{"compound": "tetragonal PdRh5Se8", "space_group": "I-4m2", "system": "neutral vacancy on the rhodium sublattice (4-fold site), 28-atom cell, from the pure elements", "method": "PBEsol", "defect formation energy [eV]": 0.61}
{"compound": "(10-11) hexagonal TiB2 surface", "system": "12.1 Å film", "method": "HSE06", "density of states N(E) averaged over approximately EF ± 0.2 eV [states/eV per atom]": 0.179}
{"compound": "cubic GaRu2V", "space_group": "Fm-3m", "system": "neutral antisite ruthenium on the gallium sublattice, 32-atom cell", "method": "HSEsol", "density of states N(E) averaged over approximately EF ± 0.4 eV [states/eV per atom]": 0.232}
{"compound": "monoclinic ordered PtTe0.375Se0.625", "space_group": "Cm", "method": "r2SCAN+D3(BJ)", "density of states N(E) averaged over approximately EF ± 0.4 eV [states/eV per atom]": 0.444, "E_mix (ref. PtTe and PtSe, both R-3m) [meV atom⁻¹]": -1.693}